crystal; space group; system; theory; remark; result
WC-type VN; -; uniaxial [1-100] strain of +1%; PBEsol; -; "average band velocity magnitude at EF 2.465 10⁵ m/s; E_strained − E_unstrained 1.470 meV/atom; longitudinal stress in uniaxial tension (+) or compression (−) 5.800 GPa"
Ag3Sb; Pmm2; +1% biaxial strain in the (100) plane; PW91; doubtful; average band velocity magnitude at EF 8.427 10⁵ m/s